{"compound": "Ti5Te4 (110) surface", "space_group": "I4/m", "method": "r2SCAN+rVV10", "work function Φ [eV]": 3.82}
{"compound": "Al2Co2Si (0001) surface", "space_group": "P-3m1", "system": "non-spin-polarized", "method": "r2SCAN", "work function Φ [eV]": 4.41}
{"compound": "Y4N3 (0001) surface", "space_group": "R-3m", "method": "r2SCAN", "work function Φ [eV]": 4.33}
{"compound": "ScTi2N2", "space_group": "R-3m", "system": "(01-15) surface", "method": "r2SCAN", "work function Φ [eV]": 3.45}
{"compound": "Zr5Ge2As2 (100) surface", "space_group": "Cmce", "method": "r2SCAN", "work function Φ [eV]": 4.36}
{"compound": "NbTi3C2 (0001) surface", "space_group": "R-3m", "method": "r2SCAN", "work function Φ [eV]": 4.59}
{"compound": "Ge3SbTe6", "space_group": "P21/m", "system": "(20-1) surface", "method": "r2SCAN+rVV10", "work function Φ [eV]": 4.91}
{"compound": "VFe3Al2", "space_group": "P-3m1", "system": "(10-12) surface", "method": "r2SCAN", "work function Φ [eV]": 4.74}